Simulation summary

When TaNbSe [P4mm] (on the lattice of TaNbS) is calculated with N12-SX, the DOS near E<sub>F</sub> (about ±0.2 eV) is 0.351 states/eV per atom. When the Zr-Ti-Bi compound Zr<sub>2</sub>TiBi [Cmcm] (-1.5% [001] uniaxial strain) is calculated with r2SCAN meta-GGA, the DOS near E<sub>F</sub> (about ±0.2 eV) is 0.997 states/eV per atom. We ran AM05 on NiAs-type IrSn [P63/mmc] and found that its DOS near E<sub>F</sub> (about ±0.2 eV) is 0.399 states/eV per atom and its mean Fermi velocity ⟨v<sub>F</sub>⟩ is 7.680 10⁵ m/s. We ran MS-PBEl on the Co-Pt-Rh-Al compound CoPtRh<sub>3</sub>Al<sub>3</sub> [P4mm] (remark: doubtful) and found that its DOS near E<sub>F</sub> (about ±0.2 eV) is 0.671 states/eV per atom. When SrAg6Si2 [P4/mmm] (on the lattice of CaAg6Si2) is calculated with DFT-LDA, the DOS near E<sub>F</sub> (about ±0.2 eV) is 0.283 states/eV per atom. We ran HSE06 hybrid DFT on the lead mercury selenide PbHgSe<sub>2</sub> [Amm2] and found that its DOS near E<sub>F</sub> (about ±0.2 eV) is 0.162 states/eV per atom and its mean Fermi velocity ⟨v<sub>F</sub>⟩ is 5.326 10⁵ m/s. When the Nb-Mo-Ru compound Nb<sub>6</sub>MoRu [I4/mmm] is calculated with DFT-LDA, the DOS near E<sub>F</sub> (about ±0.2 eV) is 0.649 states/eV per atom. We ran revTPSS on the Mo-Pt compound MoPt<sub>2</sub> [Immm] (at 4 gigapascals) and found that its DOS near E<sub>F</sub> (about ±0.2 eV) is 0.599 states/eV per atom and its mean Fermi velocity ⟨v<sub>F</sub>⟩ is 5.439 10⁵ m/s. When the zirconium telluride ZrTe<sub>2</sub> [P6<sub>3</sub>mc] (+1.2% [11-20] uniaxial strain) is calculated with OFR2, the DOS near E<sub>F</sub> (about ±0.2 eV) is 0.277 states/eV per atom. We ran DFT (PBEsol) on SrNiPdSi [R3m] and found that its DOS near E<sub>F</sub> (about ±0.2 eV) is 0.554 states/eV per atom and its mean Fermi velocity ⟨v<sub>F</sub>⟩ is 5.740 10⁵ m/s. When the Nb-Pt-Ni compound NbPt<sub>2</sub>Ni [I4/mmm] is calculated with GAM, the DOS near E<sub>F</sub> (about ±0.2 eV) is 0.514 states/eV per atom, the mean Fermi velocity ⟨v<sub>F</sub>⟩ is 4.065 10⁵ m/s, the G<sub>H</sub> is 113.6 GPa, the isotropic Young's modulus in the Voigt–Reuss–Hill (VRH) scheme is 289.4 GPa, the C<sub>11</sub> is 293.1 GPa and the C<sub>12</sub> is 181.6 GPa. We ran v2-sregTM on the nickel gallium phosphide Ni<sub>5</sub>GaP [P4/mmm] (-2% equibiaxial strain in (100)) and found that its DOS near E<sub>F</sub> (about ±0.2 eV) is 0.178 states/eV per atom.